Task: estimate the r²SCAN+rVV10 result for MoScO₂ [P2/c, no. 13].
Answer: magnetization M 0.00 μB per atom

Q: What does r²SCAN give for NbZr₂Ge₂ [P4/mbm, no. 127]?
A: The magnetization M is 0.00 μB per atom.

Task: estimate the r²SCAN result for Na2LaGe4 [Immm].
Answer: magnetization M 0.00 μB per atom

Q: What does r²SCAN give for Hf7TiO16 [P-1]?
A: The magnetization M is 0.00 μB per atom.